Computed values

GGA-PBEsol run on hydroxylated (101) face of α-cristobalite SiO2 with 4.9 OH nm⁻² present as single silanols, band of the C-H stretch of CH3 bonded to Mo (one mode per cell) at the reacting site after the step O-MoCl4* + AlMe3 → O-MoMeCl3* + AlMe2Cl (earlier: MoCl5 binds at O-H and loses Cl as HCl), cell area 1.6 nm² (remark: not checked against measurements; the product may have lower forms) finished: IR band intensity per simulation cell (electric field along the surface normal) = 0.8 km/mol